When the band of the O-H stretch of weakly hydrogen-bonded OH bonded to Si (one mode per cell) at the reacting site before the step O-SiMe3* + SiH2Cl2 → O-SiH2Cl* + SiMe3Cl (earlier: SiMe3(NMe2) binds at O-H and loses NMe2 as HNMe2) on α-cristobalite SiO2(101) with 4.9 single silanols per nm² (1.6 nm² cell) is calculated with r2SCAN+rVV10 (remark: not checked against measurements), the IR intensity per cell with the field normal to the surface is 17 km/mol.

We ran GGA-PBEsol on the band of the Hf-O stretch of O bonded to two Hf and Ru (mixed with the antisymmetric Hf-O stretch of O bonded to three Hf and Ru; Ru-O stretch of O bonded to two Hf and Ru; the higher in wavenumber of 2 such; one mode per cell) at the reacting site after the step O-H* + RuCp2 → O-Ru(C5H5)* + CpH on hydroxylated monoclinic HfO2(-111), with 2.3 terminal OH and 2.3 bridging OH per nm² (1.3 nm² cell) (remark: not checked against measurements; the product may have lower forms; less sure, as it couples to atoms that were held) and found that its IR intensity per cell with the field normal to the surface is 3.6 km/mol.

We ran GGA-PBEsol on the band of the antisymmetric Si-Cl stretch of Cl bonded to Si (mixed with the bend of GeH bonded to three Ge; 2 modes per cell) at the reacting site after the step SiH2Cl2(g) → SiHCl2* + H* (at the two atoms of one dimer (bare Ge and bare Ge)) on clean Ge(001)-(2×1) surface (2.6 nm² surface cell) (remark: not checked against measurements; the product may have lower forms) and found that its IR intensity per cell with the field normal to the surface is 0.0 km/mol.

When the band of the umbrella of CH3 bonded to C (mixed with the antisymmetric deformation of CH3 bonded to C; the higher in wavenumber of 2 such; one mode per cell) at the reacting site after the step ZnEt2 → ZnEt* + Et* on bare (110)-oriented Mo (1.1 nm² surface cell) is calculated with GGA-PBEsol (remark: not checked against measurements; the product may have lower forms), the IR intensity per cell with the field normal to the surface is 1.9 km/mol.

When the band of the N-H stretch of hydrogen-bonded NH bonded to two Si (one mode per cell) at the reacting site after the step N-H* + HfBr4 → N-HfBr3* + HBr on β-Si3N4(0001) with 6.0 NH2 and 6.0 NH per nm² (1.5 nm² cell) is calculated with r2SCAN+rVV10 (remark: not checked against measurements; the product may have lower forms), the IR intensity per cell with the field normal to the surface is 43 km/mol.

We ran GGA-PBEsol on the band of the bend of OH bonded to two Al (the 3rd highest in wavenumber of 3 such; 4 modes per cell) at the reacting site after the step O-H* + (O)2HfCl2* → (O)3HfCl* + HCl (earlier: HfCl4 binds at O-H and loses Cl as HCl, then the grafted group loses Cl as HCl to another O-H) on hydroxylated α-Al2O3(0001) (15.3 bridging OH/nm²) (1.4 nm² surface cell) (remark: not checked against measurements; the product may have lower forms; less sure, as it couples to atoms that were held; rough, from few k-points) and found that its in-plane IR intensity per cell (x + y) is 690 km/mol.

When the band of the torsion of CH3 bonded to N (mixed with the skeletal bend at Hf bonded to three N and Si; rock of CH3 bonded to N; 4 modes per cell) at the reacting site after the step Si-H* + Hf(NMe2)4 → Si-Hf(NMe2)3* + HNMe2 on 4H-SiC(0001), with one H on each top Si atom (1.0 nm² cell) is calculated with rev-vdW-DF2 (remark: not checked against measurements; the product may have lower forms), the IR intensity per cell with the field normal to the surface is 19 km/mol.

When the band of the rock of CH3 bonded to Ga (the 2nd highest in wavenumber of 3 such; 2 modes per cell) at the reacting site after the step Ga(CH3)3(g) → Ga(CH3)2* + CH3* (at two bonded surface atoms (bare Si and bare Si)) on otherwise hydrogen-terminated Si(110) surface (1.3 nm² surface cell) is calculated with GGA-PBEsol (remark: not checked against measurements; the product may have lower forms; rough, from few k-points), the in-plane IR intensity per cell (x + y) is 52 km/mol.

When the band of the N-H stretch of hydrogen-bonded NH bonded to C and Si (one mode per cell) at the reacting site before the step O-SiH2(NHtBu)* + H2O → O-SiH2(OH)* + tBuNH2 (earlier: SiH2(NHtBu)2 binds at O-H and loses NHtBu as tBuNH2) on InGaZnO4 (amorphous, surface OH: 6.9 nm⁻²) (1.2 nm² surface cell) is calculated with rev-vdW-DF2 (remark: not checked against measurements; one small patch, and a learned potential made the glass), the IR intensity per cell with the field normal to the surface is 60 km/mol.

We ran GGA-PBEsol on the band of the antisymmetric deformation of CH3 bonded to Al (mixed with the antisymmetric deformation of CH3 bonded to Al and Rh; 3 modes per cell) at the reacting site after the step AlMe3 → AlMe2* + Me* on bare Rh(111) (1.0 nm² cell) (remark: not checked against measurements; the product may have lower forms) and found that its IR intensity per cell with the field normal to the surface is 0.1 km/mol.

When the band of the rock of CH3 bonded to N (the 2nd highest in wavenumber of 3 such; one mode per cell) at the reacting site after the step SiMe3* → SiMe2* + Me* (earlier: SiMe3(NMe2) dissociates at its bond to NMe2) on bare Ru(0001) (1.0 nm² cell) is calculated with GGA-PBEsol (remark: not checked against measurements; the product may have lower forms), the IR intensity per cell with the field normal to the surface is 0.0 km/mol.